Computed values

When LiMgPdSn-type GaCoFeMn (1 + 1 superlattice) is calculated with PBEsol+DMFT, the max. long-lived d moment (PM state) is 3.072 μB and the max. instantaneous d moment is 3.341 μB.
When GaInCu₂Ag₂Sc₂ (No. 115) (3 + 3 superlattice) is calculated with r²SCAN, the crystal density is 7.591 g/cm^3, the average distance from each atom to its closest neighbor is 2.784 angstrom, the lattice parameter along the a axis is 4.562 angstrom, the unit-cell edge length c is 19.47 angstrom, the mean In–neighbor distance (8 nearest neighbors) is 2.842 angstrom and the mean Ga–neighbor distance (8 nearest neighbors) is 2.757 angstrom.
We ran RPA@r²SCAN on alpha-Pd₃Nb and found that its formation energy is -0.5 eV per atom.
We ran SevenNet-l3i5+D3(BJ) (machine-learned potential) on gallium vanadate (No. 82) and found that its G_Hill is 10.24 GPa, its Young's modulus (Voigt–Reuss–Hill average) is 22.53 GPa, its single-crystal elastic constant C11 is 29.24 GPa, its single-crystal elastic constant C12 is -11.34 GPa, its single-crystal elastic constant C13 is 5.97 GPa and its single-crystal elastic constant C33 is 31.50 GPa.
When SiGeS4 (P21) is calculated with rVV10, the cell volume per atom is 24 Å³/atom.
We ran r²SCAN on Ni₃Pt₂Pd₂Mn (No. 129) (2 + 2 superlattice) and found that its N(E) within ~0.4 eV of EF is 0.873 states/eV per atom, its degree of spin polarisation around EF is -51.99 % and its max. atomic spin moment ms is 3.900 μB.
We ran PET-OMAD-S+D3(BJ) (machine-learned potential) on BiZnCaH (No. 156) and found that its bulk modulus is 50 GPa.
When BaSrFeRuO6 (R-3m) (2 + 2 superlattice) is calculated with r²SCAN, the cell volume per atom is 13 Å³/atom.
When InKO₂ (No. 194) is calculated with r²SCAN, the median optical transition energy E_med is 8.889 eV.
We ran r²SCAN+D3(BJ) on HfWS₄ (No. 35) and found that its formation energy is -1.2 eV per atom.
We ran r²SCAN+D3(BJ) on a 2D form of ZrSeHI (two layers, turned 180°, Se over H) and found that its interlayer binding energy of the bilayer is 0.316 J/m².
We ran SevenNet-0 (machine-learned potential) on CuNi₃Ca₂SiGe (No. 156) (1 + 1 superlattice) and found that its cell volume per atom is 18 Å³/atom.